DFT results

CaMg2I6 (C2/m), sheet, 2 layers / PBE+D3 / CBM depth below vacuum 2.80 eV
hexagonal GdCl3 (0001) surface, 8.1 Å film / revPBE / max. atomic spin moment ms 6.929 Bohr magnetons
monoclinic GeSi2 (Cm), phosphorus-on-silicon substitution (site 5 of 8), 6.25% P / PBE / lattice constant a 20.25 Å / b-axis length 3.926 Å / cell length c 6.818 Å / average distance from the dopant site to its 4 nearest neighbors 2.399 Å / relative change in volume per atom -0.730 %
rhombohedral Y2CO (R-3m) / PBEsol / formation energy from the elements -1.81 eV atom⁻¹
InScTe3 (Cm) / SevenNet-l3i5+D3(BJ) (machine-learned potential) / bulk modulus B 34 GPa
tetragonal InAs (I-4m2), cadmium-on-indium substitution, under -3% of biaxial strain in the (001) plane, 25% Cd / PBEsol / calculated E_LUMO − E_HOMO 0.000 eV
CoAuSi4 (R-3m), (11-20) surface, 7.8 Å film / PBE / mean nearest-neighbour distance 2.319 Å / separation of the film's two opposite outermost atomic planes 6.081 Å / smallest interatomic separation 2.237 Å
MnPtSe3S, 2D form / HSEsol (remark: doubtful) / CBM depth below vacuum 5.49 eV